r2SCAN run on CuKNa2O2 in I4mm finished: powder SHG coefficient = 0.35 pm/V, maximum second-order NLO coefficient d for co-polarized fundamental and SH waves = 0.43 pm/V, Miller's delta = 0.035 pm/V
r2SCAN run on Sr2ZnGe2OS6 in P-421m finished: powder SHG coefficient = 0.52 pm/V, maximum second-order NLO coefficient d for co-polarized fundamental and SH waves = 0.71 pm/V, Miller's delta = 0.012 pm/V
r2SCAN run on AgCuGa2O4 in P-6m2 finished: powder SHG coefficient = 1.80 pm/V, maximum second-order NLO coefficient d for co-polarized fundamental and SH waves = 2.60 pm/V, Miller's delta = 0.019 pm/V
r2SCAN run on Lu3TaO7 in C2221 finished: powder SHG coefficient = 0.20 pm/V, maximum second-order NLO coefficient d for co-polarized fundamental and SH waves = 0.27 pm/V, Miller's delta = 0.006 pm/V
r2SCAN run on ZnIn2Te4 (zinc indium telluride) in I-42m finished: powder SHG coefficient = 82.9 pm/V, maximum second-order NLO coefficient d for co-polarized fundamental and SH waves = 113 pm/V, Miller's delta = 0.177 pm/V
r2SCAN run on cubic zinc telluride finished: powder SHG coefficient = 45.0 pm/V, maximum second-order NLO coefficient d for co-polarized fundamental and SH waves = 61.5 pm/V, RI = 2.798, Miller's delta = 0.141 pm/V; vs experiment: refractive index = 2.91 (cubic (-43m), at 700 nm)
r2SCAN run on tetragonal chalcocite (cuprous sulfide) finished: powder SHG coefficient = 0.00 pm/V, maximum second-order NLO coefficient d for co-polarized fundamental and SH waves = 0.00 pm/V
r2SCAN run on MgGa2Se4 (magnesium gallium selenide) in I-4 finished: powder SHG coefficient = 21.1 pm/V, maximum second-order NLO coefficient d for co-polarized fundamental and SH waves = 28.9 pm/V, Miller's delta = 0.178 pm/V
r2SCAN run on BiInSe3 in Cmc21 finished: powder SHG coefficient = 19.4 pm/V, maximum second-order NLO coefficient d for co-polarized fundamental and SH waves = 33.2 pm/V, Miller's delta = 0.024 pm/V
r2SCAN run on ordered Hf0.25Zr0.75O2 in P1 finished: powder SHG coefficient = 4.86 pm/V, maximum second-order NLO coefficient d for co-polarized fundamental and SH waves = 9.04 pm/V, Miller's delta = 0.079 pm/V
r2SCAN run on Be3BrLi4O12P3 in P-43n finished: powder SHG coefficient = 0.44 pm/V, maximum second-order NLO coefficient d for co-polarized fundamental and SH waves = 0.60 pm/V, RI = 1.572, Miller's delta = 0.137 pm/V
r2SCAN run on HfN2Zn in I-42d finished: powder SHG coefficient = 20.0 pm/V, maximum second-order NLO coefficient d for co-polarized fundamental and SH waves = 27.4 pm/V, Miller's delta = 0.137 pm/V
r2SCAN run on NaAlO2 in Pna21 finished: powder SHG coefficient = 0.25 pm/V, maximum second-order NLO coefficient d for co-polarized fundamental and SH waves = 0.54 pm/V, Miller's delta = 0.075 pm/V
r2SCAN run on ordered Ba1.5Sr0.5NF in Cm finished: powder SHG coefficient = 13.1 pm/V, maximum second-order NLO coefficient d for co-polarized fundamental and SH waves = 24.2 pm/V, Miller's delta = 0.229 pm/V
r2SCAN run on ordered ZnSn0.5Si0.5P2 in I-4 finished: powder SHG coefficient = 53.3 pm/V, maximum second-order NLO coefficient d for co-polarized fundamental and SH waves = 72.8 pm/V, Miller's delta = 0.074 pm/V
r2SCAN run on GaSi3C3N in Pm finished: powder SHG coefficient = 4.91 pm/V, maximum second-order NLO coefficient d for co-polarized fundamental and SH waves = 5.75 pm/V, Miller's delta = 0.034 pm/V